DFT results

- the reaction MoHCp2* → MoCp2* + H* on Si-terminated hexagonal MoSi2(10-11): rev-vdW-DF2 (remark: the surface itself rearranges) stretched Mo-H bond length in the TS geometry (bond breaking) 2.37 Å, transition-state imaginary-mode wavenumber with immobile slab atoms, sign dropped 887 1/cm, net atomic Bader charges summed over the adsorbate in the transition state -1.20 e, ΔZPE‡ (forward) -0.06 eV